Computed values

Formula, Space group, System, Theory, Volume strain ε_V [%]
In2Al4N5Sb, P3m1, at 2 GPa, rev-vdW-DF2, -2.136
Zr₃C₂, P6₃/mmc, P = 8 GPa, GGA-PBEsol, -5.298
Al4Te2SeS, P3m1, at 0.5 GPa, PBE+D3(BJ), -1.717
CaCuSnO4, I4mm, at 6 GPa, GGA-PBEsol, -4.058
SiSn, I-4m2, at 3 GPa, GGA-PBEsol, -3.639
15R-zinc sulfide, -, P = 6 GPa, GGA-PBEsol, -6.369
NaLiB2O4, I-4, at 1.5 GPa, GGA-PBE, -0.988
ordered W₀.₅Mo₀.₅PI, P6̄m2, P = 4 GPa, PBE+D3(BJ), -4.325
paraelectric lithium niobate, -, P = 16 GPa, GGA-PBEsol, -8.153
AuNaCs₂Cl₆, I4/mmm, P = 3 GPa, GGA-PBE, -15.02
Sb2Te3, R-3m, at 2 GPa, PBE+D3(BJ), -4.107
HfWCN, R3m, at 15 GPa, GGA-PBE, -4.460